We ran DFT (r2SCAN) on Ti2VN3 [Immm] and found that its bulk modulus K is 280 GPa.

We ran r2SCAN+U on MnSi<sub>2</sub>O<sub>5</sub> [C2/c] and found that its bulk modulus K is 159 GPa.

We ran DFT (r2SCAN) on FeOs4Al3 [P4/mmm] and found that its bulk modulus K is 261 GPa.

We ran DFT (r2SCAN) on tetragonal Fe2B [I4/mcm] and found that its bulk modulus K is 240 GPa. In the lab, it shows a bulk modulus of 164 GPa.

When Sc<sub>2</sub>AsP [R-3m] is calculated with DFT (r2SCAN), the bulk modulus K is 97 GPa.

We ran r2SCAN+U+rVV10 on Cu2O3 [R-3c] and found that its bulk modulus K is 211 GPa.

When HfFeP [P-62m] is calculated with DFT (r2SCAN), the bulk modulus K is 185 GPa.

We ran DFT (r2SCAN) on SrLuMgZr<sub>2</sub>N<sub>5</sub> [R3m] and found that its bulk modulus K is 173 GPa.

We ran DFT (r2SCAN) on Na<sub>2</sub>Ga<sub>2</sub>Te<sub>3</sub> [C2/m] and found that its bulk modulus K is 24 GPa.

We ran DFT (r2SCAN) on Cs<sub>2</sub>AgI [Fm-3m] and found that its bulk modulus K is 10 GPa.

We ran DFT (r2SCAN) on LuCo<sub>3</sub>Cr<sub>4</sub>O<sub>12</sub> [Im-3] and found that its bulk modulus K is 230 GPa.

When Cs2SrCdI6 [I4/m] is calculated with r2SCAN+rVV10, the bulk modulus K is 20 GPa.

When Al(AsF<sub>6</sub>)F<sub>2</sub> [P-1] is calculated with DFT (r2SCAN), the bulk modulus K is 18 GPa.

When BaMo2O4 [Fd-3m] is calculated with r2SCAN+U, the bulk modulus K is 138 GPa.

When MnFeO<sub>3</sub> [Ibca] is calculated with r2SCAN+U, the bulk modulus K is 184 GPa.

When Ta<sub>3</sub>Ru<sub>5</sub> [Cmmm] is calculated with DFT (r2SCAN), the bulk modulus K is 281 GPa.

When ZnMnO2 [I-42d] is calculated with r2SCAN+U, the bulk modulus K is 134 GPa.

We ran DFT (r2SCAN) on TaMnB<sub>2</sub> [Pnma] and found that its bulk modulus K is 251 GPa.

When A-site-ordered perovskite LaMn<sub>3</sub>Cr<sub>4</sub>O<sub>12</sub> is calculated with DFT (r2SCAN), the bulk modulus K is 221 GPa.

When HfNbMn<sub>4</sub> [P6<sub>3</sub>mc] is calculated with DFT (r2SCAN), the bulk modulus K is 90 GPa.

We ran DFT (r2SCAN) on InGe5N7 [F-43m] and found that its bulk modulus K is 173 GPa.

When PaMo<sub>3</sub>O<sub>10</sub> [P6mm] is calculated with r2SCAN+U, the bulk modulus K is 147 GPa.

When Mg<sub>4</sub>Te<sub>3</sub>S [Pmm2] is calculated with r2SCAN+rVV10, the bulk modulus K is 43 GPa.

We ran r2SCAN+U on AlVBO4 [P4122] and found that its bulk modulus K is 256 GPa.